Computed values

[harmonic transition-state theory on rev-vdW-DF2] AlH(CH3)Cl* dissociating to Al(CH3)Cl* + H* on Al/Cu-terminated η2-CuAl(001) (b < c < a) (remark: this method missed its lab check on barriers): log10 of the forward rate constant in s⁻¹ at 200 °C = 5.8, log10 of the forward rate constant in s⁻¹ at 300 °C = 7.1, log10 of the forward rate constant in s⁻¹ at 400 °C = 8.0, log₁₀(k_−1/s⁻¹), reverse step, per site with θ = 1 for each reacting adsorbate, T = 300 °C = 9.0, log10 γ at 300 °C, γ = reaction probability per gas-surface collision = 0.0
[ωB97M-V/SMD//B3LYP-D4] aqueous-phase silicon–nitrogen bond hydrolysis assisted by H2SO4 in silicon nitride modeled as the SiF3-NHSiH3 cluster, extra explicit H2O: 3, etchant: 1 mol/L, preassociated, mechanism: associative (remark: this method missed its lab check; rough, as its top isn't a saddle; ωB97M-V's Si-N barriers are far below those from measured etch rates): gas-phase electronic component of the free-energy barrier at 25 °C = 11.4 kJ mol⁻¹, thermal correction to ΔH‡ at 25 °C (ZPE not included) = 5.1 kJ mol⁻¹, entropy term (-TΔS) of the free energy barrier at 25 °C = -13.3 kJ mol⁻¹
[r²SCAN+rVV10] acetic acid adsorbed on GaAs(110), with one OH on each top Ga and one H on each top As, coverage 0.74 per nm², intact (remark: the surface is metastable, as it has a lower form): shortest hydrogen-to-acceptor distance, O-H···O, with the H from the adsorbate = 1.55 Å, maximum adsorption-induced O–H bond length change = 0.052 Å, maximum adsorption-induced C–O bond length change = -0.027 Å, maximum adsorption-induced C–H bond length change = 0.006 Å
[r²SCAN] VN (space group P-6m2), Ga on V's site, rich limits set by the pure elements or spontaneous vacancies, ignoring other compounds (remark: not checked against measurements): dissolution energy of Ga from bulk Ga (V-rich) = 4.87 eV, dissolution energy of Ga from bulk Ga (N-rich) = 2.16 eV
[HISS] Si vacancy near the interface of an Al2O3 layer on 4H-SiC(0001), Si-terminated (0001) 4H-SiC/Al2O3 interface 1, site 3.3 Å from it on the 4H-SiC side, bonded to 4 C (remark: one site in one model; the defect moves or rebonds away from this site; the same calculation in HSE06 missed its lab check): defect effective U parameter centered on charge state +1 = 0.86 eV, defect effective U parameter centered on charge state 0 = -0.42 eV, defect effective U parameter centered on charge state -1 = 0.69 eV
[transition-state theory with Eckart tunneling on r²SCAN-D4//ωB97X-D3(BJ)] vapor-phase conversion of IrH(CO)3 into IrH2(CH3O)(CO)3 via CH3OH oxidative addition (remark: the same calculation in ωB97M-V missed its lab check on rates; may be far slower at low pressure): log10 rate constant (cm3 molecule-1 s-1, 100 °C, high-P limit) = -29.2, log10 rate constant (cm3 molecule-1 s-1, 200 °C, high-P limit) = -26.2, log10 rate constant (cm3 molecule-1 s-1, 300 °C, high-P limit) = -24.2, log10 rate constant (cm3 molecule-1 s-1, 400 °C, high-P limit) = -22.7
[transition-state theory on RPBE//r²SCAN+rVV10] otherwise clean GaN(10-10), reaction C2H5* + H* → C2H6(g) (recombinative desorption) at two top atoms that face each other across a trough (Ga-C2H5 and N-H), 1.32 nm² cell (remark: r2SCAN+rVV10 missed its lab check on barriers; this method's largest rise lies between other states): decadic logarithm of the kinetic constant in 1/s from the starting configuration of the reaction path at 700 °C = 5.8, decadic logarithm of the kinetic constant in 1/s from the starting configuration of the reaction path at 900 °C = 7.1, decadic logarithm of the kinetic constant in 1/s from the starting configuration of the reaction path at 1100 °C = 7.9
[rev-vdW-DF2] bare monoclinic HfO2(001), ordered monolayer of the carboxylic acid C7H5F9O2 (R-COOH → RCOO* + H*, R = 1H,1H,2H,2H-perfluorohexyl, H* on a surface anion), 2.53 molecules per nm², 2 per cell (remark: not checked against measurements; the surface may rebuild to a lower form; includes a rearrangement of the surface): energy of reaction per attached molecule starting from the unfunctionalised substrate and the gas (negative if downhill) = -3.09 eV, area-normalised energy of reaction between the uncoated substrate and the vapour (negative when exothermic) = -7.8 eV/nm²
[r²SCAN] amorphous Ga-Zn-O with Ga:Zn = 5:1, O atom (bonded to 3 Ga; 2.83 Å from the defect) (the higher in shift of 2 such) at an O vacancy holding one H (charge -1; as H on metal; the missing O was bonded to 2 Ga and 1 Zn; nearest metals Ga at 1.6 Å, Ga at 1.6 Å, Zn at 2.3 Å, Ga at 2.9 Å and Ga at 3.1 Å) (remark: not checked against measurements; a learned potential made the glass; metals trap two of the electrons; without the cell's charged background, about 0.2 eV higher per unit of positive charge; with the core hole its sign may differ): O 1s binding energy shift without final-state effects, relative to the O average in the defect-free film = 0.46 eV, O 1s binding energy shift in the initial-state approximation, relative to the same atom without the defect = -0.04 eV
[r²SCAN+rVV10] hydroxylated hexagonal La2O3(0001), with 10.0 OH per nm², band of the symmetric La-O stretch of OH bonded to Hf and two La (mixed with the skeletal bend at Hf bonded to three Cl and three O; one mode per cell) at the reacting site before the step O-HfCl3* + H2O → O-HfCl2(OH)* + HCl (earlier: HfCl4 binds at O-H and loses Cl as HCl), 1.2 nm² cell (remark: one of several forms of this termination; less sure, as it couples to atoms that were held): relative weight of the specified vibration in the band = 29 %
[r²SCAN on r²SCAN+rVV10 geometries] a-GeS2, reaction Ge-S + H2S → Ge-SH + H-S of one molecule with one Ge-S bond, one representative site, d(Ge–S) = 2.26 Å, ∠Ge–S–Ge = 82°, attacked Ge bound to 4 S, leaving S to 2 Ge (remark: barely checked against measurements; a learned potential made the glass; probably about 0.2 eV too low, to judge by coupled cluster on molecules): transition-state energy relative to the gas-phase molecule and pristine glass = 1.55 eV, activation barrier ΔE‡ referenced to the molecule's most stable precursor state at the bond = 0.48 eV
[rev-vdW-DF2] B at a subsurface interstitial site of Si-terminated tetragonal WSi2(112), energetically most favourable site 2.15–4.3 Å into the slab, at 1.2 B atoms per square nanometre (remark: this method missed its lab check on pure metals): B absorption energy E_abs referenced to gas-phase BH3 − 3/2 H2 (negative values are exothermic) = -0.17 eV
[rev-vdW-DF2] reaction Al(CH3)2Cl* → Al(CH3)Cl* + CH3* on Al/Ni-terminated NiAl(110) precovered with 3.0 (EtCp) per nm², supercell area of 1.64 nm²: breaking Al-C bond distance at the TS = 2.80 Å, ν_imag of the transition state (magnitude, slab frozen) = 76 cm-1, Bader charge on the adsorbate in the transition state (net) = -0.17 e, ΔZPE‡ (forward) = -0.03 eV
[r²SCAN molecular dynamics] cubic Al1 Sb1 (space group F-43m), antimony recoil atom, 24.8 eV PKA bonded to 4 Al, 144-atom supercell, 0 K, recoil along [-0.08 -1 -0.75], 33° from the direction to a bonded neighbor, impact parameter 0.7 Å relative to the Sb atom 4.3 Å ahead, single trajectory: potential energy increase ΔU with respect to the ideal lattice after 863.75 fs = 12.67 eV, potential energy increase ΔU with respect to the ideal lattice after 1291.5 fs = 10.02 eV, potential energy increase ΔU with respect to the ideal lattice after 1936.32 fs = 7.18 eV
[ωB97M-V/SMD//B3LYP-D4] the aqueous cleavage of the Si-N bond of Si(NHSiH3)F2-NHSiH3 (a cluster model of silicon nitride) by HF2⁻ with NH4⁺, 3 further explicit waters, etchant at 1 mol/L, its parts already together, associative path (remark: this method missed its lab check): electronic energy ΔE of the third reaction intermediate (adduct) measured from the separated reactants = -113.9 kJ mol⁻¹, ΔE(INT4, adduct) vs. separated reactants = -115.2 kJ mol⁻¹, ΔE_el(separated reactants → TS4, Si–N scission) = -93.4 kJ mol⁻¹, electronic energy of the product complex relative to the isolated reactants = -115.7 kJ mol⁻¹
[r²SCAN+rVV10 on rescaled r²SCAN geometries] tetragonal Al3 Ti1 (space group I4/mmm), one I atom captured by the Al monovacancy, energetically preferred Al site, I adjacent to 4 Ti and 8 Al, includes forming the vacancy, I2 gas as the iodine source, removed atom going to pure aluminum (remark: not checked against measurements): dissolution energy neglecting zero-point vibrations = 1.98 eV, ZPE-corrected solution energy (ZPE from r2SCAN) = 2.00 eV